DD-PBE0 on HSE06 geometries predicts that a complex of O-site Cl and Al-site Zr in alpha-Al2O3 (charge 0, spin 1, about C1 symmetry, nucleus: O with 3 Al at 1.79 to 1.90 Å and 1 Zr at 2.11 Å, 2.11 Å from the atom with the most spin) (remark: the ground state is unsure) has an a_iso(¹⁷O) of 0.10 MHz, an axial component of the ¹⁷O hyperfine tensor, (A∥ − A_iso)/2 of -2.84 MHz, an oxygen-17 quadrupole coupling constant (QCC) of 2.31 MHz and an integrated spin magnetization in the atom's Voronoi volume of 0.088 electrons. DFT-HSE06 gives Lu on Hf's site next to Sn on Hf's site in monoclinic HfO2 (space group P21/c) (charge +1, spin 1, about C1 symmetry, nucleus: O with 3 Hf at 2.03 to 2.16 Å, 2.79 Å from the atom with the most spin) an a_iso(¹⁷O) of -3.70 MHz, an axial component of the ¹⁷O hyperfine tensor, (A∥ − A_iso)/2 of -4.25 MHz, an oxygen-17 quadrupole coupling constant (QCC) of -1.21 MHz, a quadrupole asymmetry parameter of 0.55, an integrated spin magnetization in the atom's Voronoi volume of 0.048 electrons and a site-projected net spin of s character (PAW sphere) of 0.001 electrons. DD-PBE0 on HSE06 geometries predicts that a complex of O-site N and Zr-site Y in zircon-type ZrSiO4 (charge 0, spin 1, about Cs symmetry, nucleus: O with 1 Si at 1.63 Å and 2 Zr at 2.15 to 2.30 Å, 2.6 Å from the atom with the most spin, mean of 2 alike) has an a_iso(¹⁷O) of -8.33 MHz, an axial component of the ¹⁷O hyperfine tensor, (A∥ − A_iso)/2 of -5.62 MHz, an oxygen-17 quadrupole coupling constant (QCC) of -2.46 MHz and an integrated spin magnetization in the atom's Voronoi volume of 0.060 electrons. PBEsol on HSE06 geometries predicts that O-site Se in monoclinic ZrO2 (space group P21/c) (charge +3, spin 1/2, on the O site with 3 Zr at a mean 2.09 Å, about C1 symmetry, nucleus: O with 3 Zr at 2.07 to 2.18 Å, 2.49 Å from the atom with the most spin) (remark: this charge is never the stable one) has an a_iso(¹⁷O) of -20.4 MHz, an axial component of the ¹⁷O hyperfine tensor, (A∥ − A_iso)/2 of -19.8 MHz, an oxygen-17 quadrupole coupling constant (QCC) of -1.74 MHz and an integrated spin magnetization in the atom's Voronoi volume of 0.130 electrons. PBEsol on HSE06 geometries gives a complex of Ga-site Be and Ga-site Ca in β-Ga2O3 (charge -1, spin 1/2, on the Ga site with 4 O at a mean 1.84 Å and the Ga site with 6 O at a mean 2.00 Å, about C1 symmetry, nucleus: O with 3 Ga at 1.84 to 1.95 Å, 2.76 Å from the atom with the most spin) an a_iso(¹⁷O) of -0.75 MHz, an axial component of the ¹⁷O hyperfine tensor, (A∥ − A_iso)/2 of -3.63 MHz, an oxygen-17 quadrupole coupling constant (QCC) of 6.73 MHz and an integrated spin magnetization in the atom's Voronoi volume of 0.020 electrons. PBEsol on HSE06 geometries predicts that a complex of Zr-site La and an O monovacancy in ZrHfO4 (space group Pc) (polar orthorhombic phase, Hf and Zr in alternate (001) planes, charge 0, spin 1/2, on the O site with 1 Hf and 2 Zr at a mean 2.11 Å, about C1 symmetry, nucleus: O with 2 Hf at 2.05 to 2.13 Å and 1 Zr at 2.17 Å, 2.13 Å from the atom with the most spin) has an a_iso(¹⁷O) of -6.80 MHz, an axial component of the ¹⁷O hyperfine tensor, (A∥ − A_iso)/2 of -1.49 MHz, an oxygen-17 quadrupole coupling constant (QCC) of 2.05 MHz and an integrated spin magnetization in the atom's Voronoi volume of 0.033 electrons. DD-PBE0 on HSE06 geometries predicts that a complex of Si-site B and a Li interstitial defect in alpha-quartz SiO2 (charge +1, spin 1/2, about C1 symmetry, nucleus: O with 1 Si at 1.67 Å and 1 Li at 1.90 Å, with the most spin) has an a_iso(¹⁷O) of -55.7 MHz, an axial component of the ¹⁷O hyperfine tensor, (A∥ − A_iso)/2 of -137 MHz, an oxygen-17 quadrupole coupling constant (QCC) of -16.0 MHz and an integrated spin magnetization in the atom's Voronoi volume of 0.936 electrons. r2SCAN on HSE06 geometries predicts that a complex of a Si-on-Hf antisite and Hf-site Y in hafnon (HfSiO4) (charge -2, spin 1/2, about C1 symmetry, nucleus: O with 1 Si at 1.59 Å and 1 Hf at 2.08 Å, 2.72 Å from the atom with the most spin) (remark: in a test radical the isotropic part was over 25% off the all-electron value) has an a_iso(¹⁷O) of -69.0 MHz and an axial component of the ¹⁷O hyperfine tensor, (A∥ − A_iso)/2 of -5.42 MHz.